HSE12s predicts that Sr4Au6AlGa (Fmm2) (remark: doubtful: the cell and its end members may not have kept one structure) has an energy of mixing from Sr2Au3Ga and Sr2Au3Al in the Pmm2 structure of -0.459 meV/atom.